DFT results

With r²SCAN+U, we obtain for YFO (P6_3/mmc, #194) a ⟨V_Bader⟩(Y) of 12.0 Å³, a ⟨V_Bader⟩(Fe) of 9.1 Å³ and a ⟨V_Bader⟩(O) of 14.0 Å³.